Computed values

When a Pca2_1 Hf0.5Zr0.5O2 (001) slab in vacuum (4 cation layers) (c as the polar axis, Hf and Zr alternating plane by plane, 1 by 2 supercell of area 53 Å² with 1 O²⁻ shifted to its positive face from its negative face) is calculated with r2SCAN+rVV10 (remark: not checked against measurements; it may have no barrier to the lower form; rough, as the bare film leaves this phase; only metastable), the energy change from the bare film (per pair of charges put on the faces, negative if favorable) is 2.971 eV. When a defect pair of an Al-for-Ga substitution and a native Ga interstitial in beta-gallium(III) oxide (charge +3, on the Ga site with 4 O at 1.84 to 1.87 Å, atom: Ga with 4 O at 1.75 to 1.92 Å and 1 Ga at 2.61 Å, part of the defect) is calculated with PBEsol ΔSCF on r2SCAN geometries (remark: such values missed their lab check, which had only other elements), the core-level Ga 2p binding-energy shift (relative to the mean over Ga's sites in the perfect crystal) is 1.70 eV. We ran HSE06 on hexagonal LuOs2 in P63/mmc, No. 194 (remark: not checked against measurements) and found that its product ρλ of resistivity and mean free path (constant mean free path, along a) is 16.8 ×10⁻¹⁶ Ω m², its product ρλ of resistivity and mean free path (constant mean free path, along c) is 6.89 ×10⁻¹⁶ Ω m² and its product ρλ of resistivity and mean free path (constant mean free path, averaged over directions) is 11.4 ×10⁻¹⁶ Ω m². When a Si atom (in C4H11OSi; bonded to O and 2 C, and to 2 Ru of the surface) of reacted SiMe3(OEt) (split into C4H11OSi (on Ru) and CH3 (on Ru)) on bare Ru(0001) (coverage 0.99 per nm²) is calculated with RPBE ΔSCF on r2SCAN+rVV10 geometries (remark: not checked against measurements; other products may be lower), the core-level Si 2p3/2 binding-energy shift (relative to Si bonded to O and 3 C in gaseous SiMe3(OEt), after adding the adsorbate-free surface's work function) is -1.39 eV. We ran PBEsol ΔSCF on r2SCAN geometries on an O atom (bonded to 2 Ti at 1.76 to 2.13 Å and 1 Hf at 2.09 Å; 3.1 Å from the defect's centre; 2.0 Å into the monoclinic HfO2(010) from the electrode's outer plane) at Si on Hf's site (3.4 Å into the monoclinic HfO2(010) from the electrode's outer plane) in a stack of TiN(001)/m-HfO2(010)/TiN(001) (+7.5 O/nm²) (remark: atoms' shifts narrowly missed their lab check; one small model of the interface; the shift's zero is unsure by a few tenths of an eV) and found that its core-level O 1s binding-energy shift (relative to the mean line 3 to 5.5 Å from the metal in the monoclinic HfO2(010) without the defect) is -0.72 eV, its initial-state part of the O 1s shift (relative to the mean line 3 to 5.5 Å from the metal in the monoclinic HfO2(010) without the defect) is 0.07 eV and its final-state (screening) part of the O 1s shift (relative to the mean line 3 to 5.5 Å from the metal in the monoclinic HfO2(010) without the defect) is -0.79 eV. We ran r2SCAN+rVV10 on a 6-atom iridium cluster on the bare (0001) face of β-Si3N4 (unreacted with the surface) (remark: this method missed its lab check; the surface is metastable, as it has a lower form) and found that its energy of the heaped or upright form less the flat-lying form is 0.21 eV. We ran HSE06 on r2SCAN geometries on an H atom (neighbours In at 1.79 Å (which has 4 O); nearest O at 2.69 and 2.86 Å) at an O vacancy holding one H (charge -1; as H on metal; the missing O was bonded to 2 In, 1 Ga and 1 Zn; nearest metals Ga at 2.1 Å, In at 2.1 Å, Zn at 2.4 Å, In at 2.5 Å and In at 3.6 Å) in In-Ga-Zn oxide (amorphous, 3:2:1 metal atomic ratio) (remark: such values missed their lab check, which had only other elements; a learned potential made the glass; metals trap two of the electrons, and in HSE06 such forms are almost never as stable as charge +1; includes a lasting rearrangement of the glass) and found that its quadrupole coupling C_Q of ²H is 0.055 MHz and its field-gradient asymmetry η is 0.02. When an O atom (bonded to 1 In and 2 Ga; 2.72 Å from the defect) at an O vacancy (charge 0; the missing O was bonded to 2 In and 1 Ga; nearest metals Ga at 1.6 Å, In at 1.8 Å, In at 2.4 Å, Ga at 3.4 Å and In at 3.6 Å) in reduced-density amorphous InGaZnO4 (ρ = 4.75 g cm⁻³) is calculated with r2SCAN (remark: such values missed their lab check; a learned potential made the glass), the quadrupole coupling C_Q of ¹⁷O is 5.85 MHz and the field-gradient asymmetry η is 0.53. When a surface Co atom (bonded to 9 Co, and to S of the adsorbate; level with the adsorbate-free surface's top heavy atom) beside reacted thiophene (rearranged) on clean Co(0001) surface (areal coverage of 1.19 per square nanometer) is calculated with PBEsol ΔSCF on r2SCAN+rVV10 geometries (remark: its lab check passed, but had no case like this; its calibration, in a metal, may not carry over; other products may be lower; about the mean of a spin-split line), the core-level Co 2p3/2 binding energy (from the Fermi level, calibrated to one measured line) is 778.29 eV. We ran ωB97M-V/SMD//B3LYP-D4 with no outer waters on aqueous [Cd(C3H2O4)(H2O)6] (distorted capped trigonal prismatic, singlet, ligand bound by 1 carboxyl O; ligand, in any protonation state: malonate) and found that its HOMO energy is -9.690 eV, its LUMO energy (may be a diffuse state) is 0.418 eV, its continuum solvation energy is -303.7 kJ/mol and its dipole moment is 27.72 D. When gaseous P(CF3)3 (name: tris(trifluoromethyl)phosphine) is calculated with ωB97M-V without VV10//ωB97X-D3(BJ) (remark: not checked against measurements), the mean static electronic polarizability is 10.6 Å³. We ran HSE06 (partly with r2SCAN force constants) + T-matrix and Boltzmann transport on a B-for-Mg substitution in B1 magnesium oxide (1×10²⁰ cm⁻³ defects in the +1 charge state, B displaced from the lattice site on relaxation, without phonon–carrier scattering) (remark: the same calculation in r2SCAN missed its lab check on dopants that give free carriers) and found that its mean phonon-defect scattering rate from the mass change alone (2 THz) is 0.027 ns⁻¹, its mean phonon-defect scattering rate from the mass change alone (3 THz) is 0.14 ns⁻¹, its mean phonon-defect scattering rate from the mass change alone (4 THz) is 0.43 ns⁻¹, its mean phonon-defect scattering rate from the mass change alone (6 THz) is 2.2 ns⁻¹, its mean phonon-defect scattering rate from the mass change alone (8 THz) is 9.2 ns⁻¹ and its mean phonon-defect scattering rate from the mass change alone (12 THz) is 15 ns⁻¹. When the reaction CH3* + H* → CH4(g) (recombinative desorption) at two bonded surface atoms (Ge-CH3 and Ge-H) on otherwise hydrogen-terminated Si(110) surface (slab model with a 1.25 nm² lateral cell) is calculated with HSE06-D3(BJ)//r2SCAN+rVV10 (remark: r2SCAN+rVV10 missed its lab check on barriers), the activation barrier (from the start of the path) is 2.67 eV and the reverse barrier (from the adsorbed products) is 1.74 eV. When the elementary step C2H5* + * → CH3* + CH2* on Si-terminated NbSi2(10-12) is calculated with rev-vdW-DF2 (remark: this method missed its lab check; the surface itself rearranges), the activation barrier from the adsorbed reactant is 1.89 eV. We ran HSE06-D3(BJ)//r2SCAN+rVV10 on the etch step (*O)3SiF + Cl(g) → (*O)2SiClF + *O• (Cl• breaking the Si-O back bond, from the Si side) on F-terminated α-cristobalite SiO2(101) (4.9 F nm⁻²) (simulation box with 1.63 nm² in-plane area) and found that its calculated gap of the thin slab with its surface states (before the step) is 8.23 eV, its highest occupied level of the slab (before the step, relative to vacuum) is -10.3 eV, its lowest unoccupied level of the slab (before the step, relative to vacuum) is -2.07 eV, its calculated gap of the thin slab with its surface states (at the transition state) is 1.72 eV and its calculated gap of the thin slab with its surface states (with the products adsorbed) is 3.16 eV. When Mo(110) with adsorbed cyclo-CH2CH2CH2CH2CH2 is calculated with r2SCAN+rVV10//rev-vdW-DF2 (remark: the same calculation in rev-vdW-DF2 missed its lab check on binding energies), the harmonic free energy of adsorption at 10 Pa (200 °C) is 0.47 eV, the harmonic free energy of adsorption at 10 Pa (300 °C) is 0.71 eV and the harmonic free energy of adsorption at 10 Pa (400 °C) is 0.94 eV. When an In atom (bonded to 6 O at 2.07 to 2.48 Å) in amorphous In-Ga-Zn oxide (In:Ga:Zn = 2:2:1) (defect-free, quenched sample 3) is calculated with LAK on r2SCAN geometries (remark: such values missed their lab check, which had only other elements; a learned potential made the glass), the quadrupole coupling C_Q of ¹¹⁵In is -276 MHz. We ran r2SCAN-D4//ωB97X-D3(BJ) on the reactant complex for gas-phase oxidative addition of SiH2Cl2 to RhCl(PF3)2 to give RhH(SiHCl2)Cl(PF3)2 (2S+1 = 1) (remark: not checked against measurements) and found that its enthalpy at 298 K relative to the separated reactants is -69.4 kJ/mol. When the O interstitial in cubic boron arsenide in F-43m, No. 216 (uncharged) is calculated with HSE06 (partly with r2SCAN force constants) + T-matrix (remark: not checked against measurements; from a small supercell, whose images affect the defect strongly; rough, as an atom is too loosely held to be harmonic), the resonant phonon-scattering frequency is 1.5 THz. We ran RPBE on an interfacial Si dangling bond (O₂Si back-bonds) at the Si(001)/SiO2 interface, structural model 2 (0.9 Å into the amorphous SiO2 from interface 1, total charge 0, reaction: Si-H → H in one of that atom's back bonds) (remark: one path at one site in one model; the bonds that change differ from those named; the same calculation in HSE06 missed its lab check) and found that its forward barrier is 2.38 eV, its reverse barrier is 1.12 eV and its reaction energy (final less initial state) is 1.25 eV. When the gas-phase dissociative electron attachment e⁻ + Mo(NtBu)H → MoH + NtBu⁻ is calculated with r2SCAN-D4//ωB97X-D3(BJ) (remark: not checked against measurements), the thermochemical threshold energy at 0 K is 3.65 eV. We ran transition-state theory on HSE06-D3(BJ)//r2SCAN+rVV10 on bis(ethylcyclopentadienyl)ruthenium adsorbed on chlorinated monoclinic HfO2(-111) surface with 2.3 terminal and 6.9 bridging Cl atoms per nm² (A = 1.31 nm², P = 10 Pa) (remark: not checked against measurements; includes the strain of a crowded layer) and found that its log10 of the equilibrium fractional coverage by the intact molecule, ignoring reactions (250 °C) is -6.1. We ran r2SCAN on a Ga atom (bonded to 4 O; 3.50 Å from the defect) at an O vacancy holding one H (charge +1; as H on metal; the missing O was bonded to 2 In and 1 Ga; nearest metals Ga at 1.8 Å, In at 2.2 Å, In at 2.4 Å, Ga at 3.4 Å and Zn at 3.5 Å) in In-Ga-Zn oxide (amorphous, 3:1:2 metal atomic ratio) (remark: such values missed their lab check; a learned potential made the glass; the sign means little, as η is near 1) and found that its quadrupole coupling C_Q of ⁷¹Ga is -11.3 MHz and its field-gradient asymmetry η is 0.92. When the reaction O-H* + SiMe3(NMe2) → O-SiMe3* + HNMe2 (SiMe3(NMe2) = (dimethylamino)trimethylsilane) on 4H-SiC(0001) surface with one OH group bonded to each topmost Si (0.98 nm² of surface per supercell) is calculated with r2SCAN+rVV10 (remark: on the hexagonally stacked one of this polytype's two terraces), the length of the new Si-O bond in the product is 1.66 Å.